First-principles data

- AlMe2Cl adsorbed on 4H-SiC(0001), with one H on each top Si atom, coverage 1.02 per nm², intact: r²SCAN+rVV10 shortest nonbonded Al···H distance between adsorbate Al and surface H 2.37 Å, largest change in Al–Cl bond distance upon adsorption 0.012 Å